DFT results

- VSCl [C2/m], two-dimensional (2D) nanosheet, 2 layers: LDA net magnetic moment 0.5 μB/atom
- GaN, Sb at the Ga position, 1 in 18: HISS calculated widest gap near the Fermi level 2.772 eV, calculated gap between filled and empty levels 2.772 eV; vs experimental value: undoped GaN (wurtzite, P63mc): band gap = 3.42 eV
- PbCO2Cl [C2/m], (110) slab, 12.4 Å film: HSE calculated band gap 4.5 eV
- KGaH2 [Cmcm], (001) slab, 13.5 Å film: HSE electron affinity 2.5 eV
- Sn2GeSi [P-3m1], (10-10) surface, 7.3 Å film, hydrogen-capped: HSE (remark: doubtful) calculated smallest direct gap 0.382 eV
- GaAlO3 [Cm], neutral Al vacancy (site 3 of 3), 30-atom cell: HSE mean outward shift of the defect site's first shell of neighbours 0.059 Å, largest shift of a host atom 0.255 Å
- MgHgSe2 [Pna21], (100) slab, 14.8 Å film: GGA-PBEsol surface energy 0.3 J/m2
- Cd4ZnS5 [R3m]: HSE volume 24 Å³/atom
- ZnCdV2O7 [C2]: LDA mean electron effective mass 1.80 m_e
- VSn2 [I4/mcm], (101) slab, 4.1 Å film: HSE (remark: doubtful: it includes the strain energy of another functional's geometry) surface energy 0.8 J/m2
- LiNi2Si [Fm-3m], (110) slab, 9.7 Å film: optB86b-vdW calculated band gap 0.0 eV
- HfTiPdCu [P4mm], (110) slab, 4.5 Å film: HSE density of states within about 0.2 eV of the Fermi level 0.518 states/eV per atom
- Mg2La3Au3Sn [Amm2], Ga at the Mg position, 1 in 8: r²SCAN lattice constant a 4.337 Å, lattice constant b 13.26 Å, lattice constant c 7.874 Å, mean distance from the doped site to its 12 nearest neighbours 3.240 Å, change in volume per atom -0.710 %
- In2NP [P3m1], O at the N position (site 2 of 4), 1 in 12: r²SCAN lattice constant a 3.868 Å, lattice constant c 25.20 Å, mean distance from the doped site to its 4 nearest neighbours 2.342 Å, change in volume per atom 0.344 %
- TaCo6Al5 [Cmmm], neutral Co vacancy (8-fold site), 36-atom cell: GGA-PBEsol density of states within about 0.4 eV of the Fermi level 0.567 states/eV per atom, spin polarisation near the Fermi level 11.50 %, net spin moment of the cell 3.329 μB, largest spin moment on one atom 0.408 μB
- Fe2ZrO5 [Cmcm], neutral Fe vacancy, 48-atom cell: DD-RSH-CAM calculated gap between filled and empty levels 1.774 eV, net spin moment of the cell 2 μB, largest spin moment on one atom 4.337 μB
- AgCuNiSn [R-3m], neutral Ni vacancy, 32-atom cell, from the pure elements: HSE (remark: doubtful: it includes the strain energy of another functional's geometry) formation energy 0.1 eV
- SrWO4 [I41/amd]: GGA-PBEsol volume 17 Å³/atom
- Mg2RuGa [P63/mmc], (10-10) slab, 14.9 Å film: r²SCAN surface energy 1.6 J/m2
- χ-Fe5C2, (001) slab, 9.7 Å film: HSE (remark: doubtful: it includes the strain energy of another functional's geometry) surface energy 1.8 J/m2
- Au4Ga3Sb3 [P3m1], Zn at the Au position (site 3 of 4), 1 in 12: optPBE-vdW density of states within about 0.4 eV of the Fermi level 0.374 states/eV per atom
- rocksalt InSe [Fm-3m], (001) slab, 17.4 Å film: LDA (remark: doubtful: it includes the strain energy of another functional's geometry) surface energy 0.4 J/m2
- TaNb2Co9 [R-3m], (0001) slab, 6.2 Å film: PBEsol+SOC work function 4.9 eV
- MnFeCoNi [P3m1], (11-20) slab, 4.9 Å film: MEAM (force field) surface energy 2.0 J/m2
- Al4Zr2C5 [R-3m], La substituting for Zr, 1 in 8: HSE density of states within about 0.4 eV of the Fermi level 0.136 states/eV per atom
- NiAg2Zn5 [I4/mmm]: MACE-MPA-0 (machine-learned potential) (remark: doubtful: it relaxed to a cell whose proportions differ from the given one's by over 8%) lowest optical phonon at the zone centre (negative if imaginary) 67.72 cm⁻¹
- TiNb [P4/mmm], (110) surface, 9.7 Å film: HSE density of states within about 0.2 eV of the Fermi level 1.151 states/eV per atom
- 3R-MoS2, I at the S position (site 2 of 2), 1 in 32: rVV10 substitution energy 2.1 eV
- MgPtIn [I4mm], (100) surface, 12.1 Å film: BEEF-vdW density of states within about 0.2 eV of the Fermi level 0.291 states/eV per atom
- δ′-NbN [P63/mmc], As at the N position, 1 in 18: GGA-PBEsol substitution energy 5.6 eV
- MnIr3 [P63/mmc]: PET-OMat-S (machine-learned potential) (remark: not the ground state) volume 14 Å³/atom
- Hf3Zr2S8Te2 [Cm], two-dimensional (2D) nanosheet, 2 layers: rVV10 density of states within about 0.2 eV of the Fermi level 0.144 states/eV per atom